According to DFT-r2SCAN, intermetallic Sr$_{2}$Pt$_{2}$Au [C2/c] has a ρλ along the worst axis of 41.1 ×10⁻¹⁶ Ω m². According to DFT-r2SCAN, MgNiB4 [Pbam] has a ρλ along the worst axis of 24.7 ×10⁻¹⁶ Ω m². According to DFT-r2SCAN, intermetallic Sc$_{6}$Au$_{5}$Ga [Cmmm] has a ρλ along the worst axis of 23.2 ×10⁻¹⁶ Ω m². According to DFT-r2SCAN, Ni$_{5}$Sb$_{2}$ (nickel antimonide) [C2/m] has a ρλ along the worst axis of 12.3 ×10⁻¹⁶ Ω m². At the DFT-r2SCAN level, intermetallic Sc$_{3}$Rh$_{4}$Sn [R$\bar{3}$m] shows a ρλ along the worst axis of 14.2 ×10⁻¹⁶ Ω m². According to DFT-r2SCAN, intermetallic SrCo$_{2}$Zn$_{3}$ [P6/mmm] has a ρλ along the worst axis of 59.7 ×10⁻¹⁶ Ω m². According to DFT-r2SCAN, ordered RuGa$_{0.2}$Al$_{0.8}$ [P4/mmm] has a ρλ along the worst axis of 6.99 ×10⁻¹⁶ Ω m². According to DFT-r2SCAN, Sr2PdGa2 [C2/m] has a ρλ along the worst axis of 52.9 ×10⁻¹⁶ Ω m².